DFT results

Within transition-state theory on rev-vdW-DF2//r2SCAN+rVV10, the reaction O-SiMe3* + O3 → O-SiMe2(OOOMe)* (oxidant's insertion; following O-H* + SiMe3(NMe2) → O-SiMe3* + HNMe2; the grafted Si is bonded to one O of the surface) on hydroxylated (101) surface of α-cristobalite SiO2, 4.9 OH nm⁻², all single silanols (1.63 nm² supercell) (remark: not checked against measurements; one determinant describes ozone poorly) is found to have a log10 of the rate constant of crossing the barrier in s⁻¹ (from the adsorbed state, 300 °C) of 2.0 and a log10 of the rate constant of crossing the barrier in s⁻¹ (from the adsorbed state, 400 °C) of 3.4.
The reaction SiH4(g) → SiH3* + H* (dissociative adsorption) at the two atoms of one dimer (bare Ge and bare Ge) on otherwise H-passivated Si(001)-2×1 surface (2.36 nm² supercell) was studied in transition-state theory on HSE06-D3(BJ)//r2SCAN+rVV10 (remark: r2SCAN+rVV10 missed its lab check on barriers), where its log10 of the rate constant of crossing the barrier in s⁻¹ (from the adsorbed state, 800 °C) equals 9.6 and its log10 of the rate constant of crossing the barrier in s⁻¹ (from the adsorbed state, 1000 °C) equals 10.0.
Within transition-state theory on RPBE//r2SCAN+rVV10, the reaction CH3* → CH2* + H* (decomposition of an adsorbed fragment; the group's H moves to a surface Si atom that is two bonds from its site) at two neighbouring top atoms (Si-CH3 and bare Si) on otherwise hydrogen-covered 4H-SiC(0001) (0.98 nm² supercell) (remark: r2SCAN+rVV10 missed its lab check on barriers) is found to have a log10 of the rate constant of crossing the barrier in s⁻¹ (1100 °C) of 8.4, a log10 of the rate constant of crossing the barrier in s⁻¹ (1350 °C) of 9.1 and a log10 of the rate constant of crossing the barrier in s⁻¹ (1600 °C) of 9.6.
The reaction Si-H* + HfCl4 → Si-HfCl3* + HCl (ligand exchange on a hydrogen-ended surface) on Si(100)-(2×1):H, one H per surface dimer atom (1.18 nm² supercell) was studied in transition-state theory on r2SCAN+rVV10 (remark: not checked against measurements; the products lie above the transition state), where its log10 of the rate constant of crossing the barrier in s⁻¹ (from the adsorbed state, 300 °C) equals -1.4 and its log10 of the rate constant of crossing the barrier in s⁻¹ (from the adsorbed state, 400 °C) equals 0.8.
The reaction N-Hf(NEtMe)3* + NH3 → N-Hf(NH2)(NEtMe)2* + HNEtMe (co-reactant's ligand exchange; following N-H* + Hf(NEtMe)4 → N-Hf(NEtMe)3* + HNEtMe; the grafted Hf is bonded to one NH and one NH2 of the surface) on beta-Si3N4 (0001) surface, 6.0 NH2/nm² + 6.0 NH/nm² (1.50 nm² supercell) was studied in transition-state theory on RPBE//r2SCAN+rVV10 (remark: r2SCAN+rVV10 missed its lab check on barriers), where its log10 of the rate constant of crossing the barrier in s⁻¹ (from the adsorbed state, 300 °C) equals 3.9 and its log10 of the rate constant of crossing the barrier in s⁻¹ (from the adsorbed state, 400 °C) equals 5.3.
Within transition-state theory on r2SCAN+rVV10, the reaction HfCl3* → HfCl2* + Cl* (further dissociation; following HfCl4 → HfCl3* + Cl*; the grafted Hf is bonded to three O of the surface) on TiO2 (anatase, clean (101) surface) (1.16 nm² supercell) (remark: not checked against measurements) is found to have a log10 of the rate constant of crossing the barrier in s⁻¹ (100 °C) of 10.9, a log10 of the rate constant of crossing the barrier in s⁻¹ (200 °C) of 11.2, a log10 of the rate constant of crossing the barrier in s⁻¹ (300 °C) of 11.4 and a log10 of the rate constant of crossing the barrier in s⁻¹ (400 °C) of 11.5.
The reaction SiHCl3(g) → SiHCl2* + Cl* (dissociative adsorption; SiHCl2 goes to the As atom and Cl to the Si atom) at the two atoms of one dimer (bare Si and bare As) on otherwise H-passivated Si(001)-2×1 surface (2.36 nm² supercell) was studied in transition-state theory on HSE06-D3(BJ)//r2SCAN+rVV10 with a ωB97M-V cluster correction (remark: r2SCAN+rVV10 missed its lab check on barriers), where its log10 of the rate constant of crossing the barrier in s⁻¹ (from the adsorbed state, 800 °C) equals 7.3 and its log10 of the rate constant of crossing the barrier in s⁻¹ (from the adsorbed state, 1000 °C) equals 8.1.
The reaction N2H4 → NHNH2* + H* (dissociative adsorption) on Ru(0001), with a quarter layer of O in hcp hollows (2×2) (1.01 nm² cell) was studied in transition-state theory on rev-vdW-DF2//r2SCAN+rVV10 (remark: r2SCAN+rVV10 missed its lab check on barriers), where its log10 of the rate constant of crossing the barrier in s⁻¹ (from the adsorbed state, 100 °C) equals 8.6, its log10 of the rate constant of crossing the barrier in s⁻¹ (from the adsorbed state, 200 °C) equals 9.3, its log10 of the rate constant of crossing the barrier in s⁻¹ (from the adsorbed state, 300 °C) equals 9.9 and its log10 of the rate constant of crossing the barrier in s⁻¹ (from the adsorbed state, 400 °C) equals 10.2.
Within transition-state theory on HSE06-D3(BJ)//r2SCAN+rVV10, the ligand transfer F* + HCOOH → HCOO* + HF, which hands HCOO to a top Al atom (originally bonded to 5 F) on α-AlF3(01-12) at its fivefold site (1.92 nm² cell) (remark: r2SCAN+rVV10 missed its lab check on barriers; a lower path may exist) is found to have a log10 of the rate constant of crossing the barrier in s⁻¹ (from the adsorbed state, 150 °C) of -8.0, a log10 of the rate constant of crossing the barrier in s⁻¹ (from the adsorbed state, 250 °C) of -4.1 and a log10 of the rate constant of crossing the barrier in s⁻¹ (from the adsorbed state, 350 °C) of -1.4.
Within transition-state theory on r2SCAN+rVV10, the reaction O-H* + SiMe3Cl → O-SiMe3* + HCl (first ligand exchange) on hydroxylated α-Al2O3(0001), with 15.3 bridging OH per nm² (1.37 nm² cell) (remark: this method missed its lab check on barriers; a lower path may exist) is found to have a log10 of the rate constant of crossing the barrier in s⁻¹ (from the adsorbed state, 100 °C) of -10.4, a log10 of the rate constant of crossing the barrier in s⁻¹ (from the adsorbed state, 200 °C) of -5.5, a log10 of the rate constant of crossing the barrier in s⁻¹ (from the adsorbed state, 300 °C) of -2.3 and a log10 of the rate constant of crossing the barrier in s⁻¹ (from the adsorbed state, 400 °C) of 0.0.
The reaction HfCl4 → HfCl3* + Cl* (dissociative adsorption) on uncovered monoclinic ZrO2(-111) (1.33 nm² supercell) was studied in transition-state theory on rev-vdW-DF2//r2SCAN+rVV10 (remark: r2SCAN+rVV10 missed its lab check on barriers; a lower path may exist), where its log10 of the rate constant of crossing the barrier in s⁻¹ (from the adsorbed state, 100 °C) equals 1.9, its log10 of the rate constant of crossing the barrier in s⁻¹ (from the adsorbed state, 200 °C) equals 4.1, its log10 of the rate constant of crossing the barrier in s⁻¹ (from the adsorbed state, 300 °C) equals 5.6 and its log10 of the rate constant of crossing the barrier in s⁻¹ (from the adsorbed state, 400 °C) equals 6.6.